Calculated properties

| compound | system | method | remark | result |
|---|---|---|---|---|
| aluminum nitride (AlN) | nearest-neighbor Hf_Al–Ti_Al pair, charge -1, spin 3/2, about C1 symmetry, nucleus: N with 4 Al at 1.87 to 1.92 Å, 3.53 Å from the atom with the most spin | PBEsol on HSE06 geometries | the ground state is unsure | isotropic ¹⁴N hfcc 5.50 MHz; dipolar hyperfine coupling T of ¹⁴N (A∥ = A_iso + 2T) 0.44 MHz; ¹⁴N NQCC -0.19 MHz; spin density integrated over the atom's Voronoi cell 0.044 electrons |
| rearranged form of amorphous Al2O3 with F | one impact of a neutral 35 eV Ar atom, incident along the normal, aimed at a point 0.1 Å from the highest atom, which is F, on a line that passes 0.07 Å from F 1.3 Å above the top and 0.98 Å from Al at the top, slab at 0 K | r²SCAN molecular dynamics | one trajectory, not a mean; a learned potential made the glass | largest recoil energy imparted to any one fluorine atom of the target 22.69 eV |